First-principles data

According to DFT (PBEsol), trigonal FeCo9Pd2 [P3m1, no. 156] has an incompressibility of 228 GPa. According to PET-OMat-S (machine-learned potential), V5CrFe4 [P4/mmm] has an incompressibility of 204 GPa. At the MACE-MPA-0 (machine-learned potential) level, HfCrPt6 [P4/mmm] shows an incompressibility of 234 GPa. According to hybrid DFT (HSE06), YPt2Al [P63/mmc] has an incompressibility of 136 GPa.